{"formula": "orthorhombic MnFe3PdNi5", "sg": "Pmm2", "xc": "r2SCAN meta-GGA", "remark": "doubtful: it relaxed to a cell whose proportions differ from the given one's by over 8%", "electronic density of states near the Fermi level (within about 0.4 eV) [states/eV per atom]": 0.646, "spin polarization near the Fermi level [%]": -55.33, "G_VRH [GPa]": 70.80, "polycrystalline Young's modulus (Hill) [GPa]": 187.3, "highest zone-center phonon frequency of the computed cell [cm-1]": 284.8, "maximum atom-resolved spin moment [Bohr magnetons]": 3.726}
{"formula": "WRh8", "case": "(110)-oriented film, t_film ≈ 11 Å, surface ∥ parent {100}_cubic, outermost Rh → Pt", "xc": "DFT (PBEsol)", "electronic density of states near the Fermi level (within about 0.2 eV) [states/eV per atom]": 0.945}
{"formula": "wurtz-stannite MgCu2SiS4", "case": "point defect Mn_Cu, site fraction 1/8", "xc": "HSE06 hybrid DFT", "unit cell dimension a [Å]": 7.577, "cell parameter along the b axis [Å]": 6.496, "c lattice constant [Å]": 6.226, "avg. dopant–NN distance (4 neighbors) [Å]": 2.397, "change in cell volume per atom [%]": 0.965}
{"formula": "Zr4GeP2", "sg": "P21/m", "case": "neutral H interstitial, 28-atom cell, from the pure elements", "xc": "HSE06 hybrid DFT", "remark": "doubtful: it includes the strain energy of another functional's geometry", "E_f [eV]": -0.84}
{"formula": "tetragonal MgF2", "case": "(001) slab, 13.8 Å thick film", "xc": "HSE06 hybrid DFT", "ionization potential (IP) [eV]": 9.41}
{"formula": "tetragonal Zr4CuAs", "sg": "P4/mcc", "xc": "N12", "calculated VBM–CBM gap [eV]": 0.00}
{"formula": "Mg4Se3S", "sg": "P-43m", "xc": "HSE06 hybrid DFT", "calculated density [g/cc]": 3.004, "mean NN distance [Å]": 2.509, "unit cell dimension a [Å]": 5.872, "mean interatomic distance between selenium and its 4 nearest neighbouring atoms [Å]": 2.565, "mean interatomic distance between sulfur and its 4 nearest neighbouring atoms [Å]": 2.476}
{"formula": "tetragonal Fe2B", "sg": "I4/mcm", "case": "point defect Mg_Fe, site fraction 1/16", "xc": "r2SCAN meta-GGA", "electronic density of states near the Fermi level (within about 0.4 eV) [states/eV per atom]": 0.464, "spin polarization near the Fermi level [%]": -40.75, "net spin magnetization integrated over the cell [Bohr magnetons]": 32.77, "maximum atom-resolved spin moment [Bohr magnetons]": 2.430}
{"formula": "Ca2AuGa", "sg": "P4/mmm", "case": "(110) surface, 5.0 Å film", "xc": "HISS+SOC", "remark": "doubtful", "electronic density of states near the Fermi level (within about 0.2 eV) [states/eV per atom]": 0.330}
{"formula": "tetragonal AuAg2SiSe4", "sg": "I-42m", "xc": "BEEF-vdW", "remark": "doubtful: it includes the strain energy of another functional's geometry", "formation enthalpy [eV atom⁻¹]": -0.13}
{"formula": "orthorhombic BaPd2Zn2", "sg": "Fmmm", "xc": "r2SCAN meta-GGA", "unit cell dimension a [Å]": 6.594, "cell parameter along the b axis [Å]": 6.180, "c lattice constant [Å]": 10.27, "calculated density [g/cc]": 7.637, "mean NN distance [Å]": 2.723, "mean interatomic distance between palladium and its 4 nearest neighbouring atoms [Å]": 2.560}
{"formula": "monoclinic In4AlP2Sb3", "sg": "Cm", "case": "(010) slab, 6.5 Å thick film", "xc": "r2SCAN meta-GGA", "electron affinity χ [eV]": 4.48}